| Formula | Symmetry | System | Method | Remark | Specific surface energy [J/m²] |
|---|---|---|---|---|---|
| Y2AuZn(110) surface | Fm-3m | t_film = 10.0 Å | DFT (r2SCAN) | - | 1.06 |
| LaScRhSi2(100) surface | I-4m2 | t_film = 8.3 Å | HISS | doubtful: it includes the strain energy of another functional's geometry | 1.70 |
| cadmium cyanamide (CdCN2) | R-3m | (10-10) face, t_film = 4.1 Å | r²SCAN+D3(BJ) | - | 1.16 |
| Pt3Cu(110) surface | P4/mmm | t_film = 9.7 Å | MEAM (force field) | - | 2.11 |
| AgCuAl | P21/m | (010) surface, 6.6 Å film | EAM (force field) | - | 1.12 |
| WRhNi6(100) surface | I4/mmm | t_film = 7.3 Å | DFT (PBEsol) | - | 2.70 |
| Ba4SbTe2Br(100) surface | I4/mmm | t_film = 3.4 Å | DFT (LDA) | doubtful: it includes the strain energy of another functional's geometry | 0.42 |
| TiTaMoAl(110) surface | P4mm | t_film = 6.9 Å | PET-MAD-S 1.6 (machine-learned potential) | - | 2.44 |
| Li4IrO5(001) surface | I4/m | t_film = 7.8 Å | DFT (PBEsol) | - | 0.81 |
| Ni5Cu | P4/mmm | (110) surface, 3.5 Å film | SevenNet-0 (machine-learned potential) | - | 1.93 |
| Ti4Co5Ag | P4/mmm | (110) surface, 4.2 Å film | hybrid DFT (HSE06) | doubtful: it includes the strain energy of another functional's geometry | 1.90 |
| half-Heusler HfPtPb | F-43m | (110) surface, 6.8 Å film | DFT (r2SCAN) | - | 1.62 |
| Ga2AlSb3(10-10) surface | P63mc | t_film = 3.7 Å | PET-MAD-S 1.6 (machine-learned potential) | - | 0.44 |
| CsZnAs(11-20) surface | P-6m2 | t_film = 8.4 Å | vdW-DF3-opt1 | doubtful: it includes the strain energy of another functional's geometry | 0.42 |
| Sc2SbSe(11-20) surface | P-6m2 | t_film = 5.9 Å | DFT (LDA) | doubtful: it includes the strain energy of another functional's geometry | 1.19 |
| AgCuZn2(100) surface | I-4m2 | t_film = 3.7 Å | r²SCAN+SOC | - | 1.21 |
| BeAg2SnS4 | I-4 | (100) surface, 14.1 Å film | r²SCAN+D3(BJ) | doubtful: it includes the strain energy of another functional's geometry | 0.95 |
| Ir5RhAl6(010) surface | Cmmm | t_film = 12.7 Å | DFT (PBEsol) | - | 2.03 |
| VPd2Zn(110) surface | P4/mmm | t_film = 7.7 Å | DFT (PBEsol) | - | 2.04 |
| PdNi3GeSi(11-20) surface | P3m1 | t_film = 4.0 Å | PET-OMat-S (machine-learned potential) | - | 1.42 |
| ilmenite-type calcium tin oxide(11-20) surface | - | t_film = 11.0 Å | hybrid DFT (HSE06) | - | 1.21 |
| SrZn3(11-20) surface | R-3m | t_film = 4.3 Å | hybrid DFT (HSE06) | doubtful: it includes the strain energy of another functional's geometry | 0.76 |
| ordered PbS0.5Te0.5(11-20) surface | R3m | t_film = 12.8 Å | DFT (LDA) | doubtful: it includes the strain energy of another functional's geometry | 0.37 |
| Ca2Au2Al(100) surface | C2/c | t_film = 4.9 Å | hybrid DFT (HSE06) | doubtful: it includes the strain energy of another functional's geometry | 0.69 |